Computed values

## Mn at the symmetric tilt GB in hcp Ru with boundary plane (10-11) and tilt axis [1-210], substituting for Ru, 2.53 solute atoms per nm²
r²SCAN + Landauer transport results
remark: this method missed its lab check on pure metals' clean boundaries; the functionals differ widely on the added resistance; what a magnetic solute adds depends strongly on the functional; the functionals differ on the solute's moment; may not be converged
specific resistance added to the clean boundary's: 0.154 fΩ m²
specific resistance: 0.438 fΩ m²
mean electron reflection probability: 41.6 %
Landauer conductance per area: 0.9497 ×10¹⁵ S/m²

## C at the fcc Cu Σ13(431)[-111] STGB, interstitial, 3.07 solute atoms per nm²
LAK + Landauer transport results
remark: the same calculation in r2SCAN missed its lab check on pure metals' clean boundaries; the solute changed the boundary's structure; may not be converged
specific resistance added to the clean boundary's: 0.406 fΩ m²
specific resistance: 0.552 fΩ m²
mean electron reflection probability: 38.9 %
Landauer conductance per area: 0.7047 ×10¹⁵ S/m²

## interstitially dissolved O at the Σ3 (112)[1-10] symmetric tilt grain boundary in CsCl-type RuAl, 2.29 solute atoms per nm²
PBEsol + Landauer transport results
remark: the same calculation in r2SCAN missed its lab check on pure metals' clean boundaries
specific resistance added to the clean boundary's: 0.254 fΩ m²
specific resistance: 0.876 fΩ m²
mean electron reflection probability: 54.5 %
Landauer conductance per area: 0.6222 ×10¹⁵ S/m²

## H segregated to the Σ3 (112)[1-10] coherent twin STGB in body-centred cubic Mo, interstitial, 8.22 solute atoms per nm²
PBEsol + Landauer transport results
remark: the same calculation in r2SCAN missed its lab check on pure metals' clean boundaries; the functionals differ widely on the added resistance
specific resistance added to the clean boundary's: 0.014 fΩ m²
specific resistance: 0.656 fΩ m²
mean electron reflection probability: 44.8 %
Landauer conductance per area: 0.6838 ×10¹⁵ S/m²

## H at the asymmetric 104° grain boundary (2 -3 5)/(-1 0 -1) in MnP-type NiSi, lowest arrangement found, 3.16 solute atoms per nm²
LAK + Landauer transport results
remark: the same calculation in r2SCAN missed its lab check on pure metals' clean boundaries; the solute changed the boundary's structure; may depend on the cell's size; may not be converged
specific resistance added to the clean boundary's: -0.22 fΩ m²
specific resistance: 1.79 fΩ m²
mean electron reflection probability (incident from the (2 -3 5) grain): 49.8 %
mean electron reflection probability (incident from the (-1 0 -1) grain): 53.3 %
Landauer conductance per area: 0.2882 ×10¹⁵ S/m²

## S at the asymmetric 31° grain boundary (-5 -3 4)/(-3 2 1) in θ-CuAl2, lowest arrangement found, 3.63 solute atoms per nm²
r²SCAN + Landauer transport results
remark: this method missed its lab check on pure metals' clean boundaries; the solute changed the boundary's structure; a lower structure may exist
specific resistance added to the clean boundary's: 0.522 fΩ m²
specific resistance: 1.52 fΩ m²
mean electron reflection probability (incident from the (-5 -3 4) grain): 59.6 %
mean electron reflection probability (incident from the (-3 2 1) grain): 58.4 %
Landauer conductance per area: 0.3881 ×10¹⁵ S/m²

## Mn at the Σ5 (310)[001] symmetric tilt grain boundary in fcc Rh, substituting for Rh, 4.38 solute atoms per nm²
r²SCAN + Landauer transport results
remark: this method missed its lab check on pure metals' clean boundaries; the solute changed the boundary's structure; what a magnetic solute adds depends strongly on the functional; may not be converged
specific resistance added to the clean boundary's: 0.038 fΩ m²
specific resistance: 0.562 fΩ m²
mean electron reflection probability: 57.1 %
Landauer conductance per area: 1.015 ×10¹⁵ S/m²

## Al substituting for Sc at the Σ5 (210)[001] symmetric tilt grain boundary in L12 Al3Sc, 0.89 solute atoms per nm²
LAK + Landauer transport results
remark: the same calculation in r2SCAN missed its lab check on pure metals' clean boundaries; may not be converged
specific resistance added to the clean boundary's: 0.17 fΩ m²
specific resistance: 1.73 fΩ m²
mean electron reflection probability: 49.8 %
Landauer conductance per area: 0.2884 ×10¹⁵ S/m²

## interstitial O at the asymmetric 35.4° grain boundary (1 -4 1)/(-11 -4 5) (Σ27) in bcc W, site ranked 46 of 88 from the most stable by a learned potential, 0.78 solute atoms per nm²
r²SCAN + Landauer transport results
remark: this method missed its lab check on pure metals' clean boundaries; it moved off that site as it relaxed
specific resistance added to the clean boundary's: 0.078 fΩ m²
specific resistance: 1.53 fΩ m²
mean electron reflection probability (incident from the (1 -4 1) grain): 57.2 %
mean electron reflection probability (incident from the (-11 -4 5) grain): 56.2 %
Landauer conductance per area: 0.3706 ×10¹⁵ S/m²

## Cu at the Σ11 (113)[1-10] symmetric tilt grain boundary in fcc Ir, substituting for Ir, 8.16 solute atoms per nm²
PBEsol + Landauer transport results
remark: the same calculation in r2SCAN missed its lab check on pure metals' clean boundaries; may not be converged
specific resistance added to the clean boundary's: 0.255 fΩ m²
specific resistance: 0.534 fΩ m²
mean electron reflection probability: 52.2 %
Landauer conductance per area: 0.9783 ×10¹⁵ S/m²

## Ni substituting for Al at the Σ3 (112)[1-10] symmetric tilt grain boundary in CsCl-type NiAl, 2.49 solute atoms per nm²
LAK + Landauer transport results
remark: the same calculation in r2SCAN missed its lab check on pure metals' clean boundaries; may not be converged
specific resistance added to the clean boundary's: 0.077 fΩ m²
specific resistance: 0.383 fΩ m²
mean electron reflection probability: 28.6 %
Landauer conductance per area: 0.7462 ×10¹⁵ S/m²

## Mg at the Σ3 (112)[1-10] symmetric tilt grain boundary in fcc Al, substituting for Al, 5.12 solute atoms per nm²
r²SCAN + Landauer transport results
remark: this method missed its lab check on pure metals' clean boundaries; the solute changed the boundary's structure; may not be converged
specific resistance added to the clean boundary's: 0.014 fΩ m²
specific resistance: 0.353 fΩ m²
mean electron reflection probability: 33.3 %
Landauer conductance per area: 0.9446 ×10¹⁵ S/m²